Calculated properties

Q: What does r²SCAN+U give for pyrochlore Mn2Sc2O7?
A: The mass density is 4.70 g/cm3 and the signed distance to the hull of all other phases (positive above) is -35 meV/atom.

Task: estimate the DFT-PBE result for MnVO3 [R3c, no. 161].
Answer: mass density 5.10 g/cm3, energy of cohesion 5.68 eV per atom and DOS at the Fermi level 0.41 per eV per atom

Task: estimate the DFT-PBE result for Cr4SiS8 [F-43m, no. 216].
Answer: mass density 3.95 g/cm3 and energy of cohesion 4.18 eV per atom

Q: What does DFT-PBE give for Hf2NbTe2 [I4/mmm, no. 139]?
A: The mass density is 9.25 g/cm3, the signed distance to the hull of all other phases (positive above) is -34 meV/atom, the energy of cohesion is 5.51 eV per atom and the DOS at the Fermi level is 0.48 per eV per atom.

Q: What does r²SCAN+rVV10 give for BeCN2 [Pmmn, no. 59]?
A: The mass density is 2.28 g/cm3 and the energy of cohesion is 5.83 eV per atom.

Q: What does DFT (r2SCAN) give for Ag3Sb [Cmcm]?
A: The mass density is 9.26 g/cm3, the signed distance to the hull of all other phases (positive above) is 57 meV/atom, the energy of cohesion is 2.73 eV per atom and the DOS at the Fermi level is 0.36 per eV per atom.
As measured, Ag3Sb (dyscrasite) has a density of 9.74 g/cm³.

Task: estimate the r²SCAN+rVV10 result for BaMg2Bi2 [P-3m1].
Answer: mass density 5.93 g/cm3, signed distance to the hull of all other phases (positive above) -98 meV/atom and energy of cohesion 2.98 eV per atom
Experimentally, BaMg2Bi2 (P-3m1) has a density of 5.95 g/cm³ (Al2CaSi2 type, X-ray density).

Q: What does r²SCAN+rVV10 give for Cs2SrCaBi2 [Pccm, no. 49]?
A: The mass density is 4.80 g/cm3, the signed distance to the hull of all other phases (positive above) is 3 meV/atom and the energy of cohesion is 2.71 eV per atom.

Task: estimate the r²SCAN+rVV10 result for stannous chloride [Cm, no. 8].
Answer: mass density 4.00 g/cm3, signed distance to the hull of all other phases (positive above) 13 meV/atom and energy of cohesion 3.24 eV per atom
Measurements on SnCl2 (Pnma) find a cohesive energy of 217 kcal/mol (298 K). Measurements on SnCl2 (orthorhombic, Pnma) find a density of 3.95 g/cm³ (298 K).

Task: estimate the DFT-PBEsol result for ScHfTi [P6_3/mmc, no. 194].
Answer: mass density 7.52 g/cm3 and DOS at the Fermi level 1.11 per eV per atom

Task: estimate the r²SCAN+U result for CuMnO(PO4) [C2/c, no. 15].
Answer: mass density 4.31 g/cm3 and signed distance to the hull of all other phases (positive above) 19 meV/atom

Task: estimate the DFT-PBE result for germanium dioxide [I-4m2, no. 119].
Answer: mass density 2.24 g/cm3, signed distance to the hull of all other phases (positive above) 43 meV/atom and energy of cohesion 4.88 eV per atom
Experiment gives GeO2 (phase not stated) a density of 4.228 g/cm³ (given as specific gravity) and a cohesive energy of 4.928 eV per atom (atomization energy per formula unit).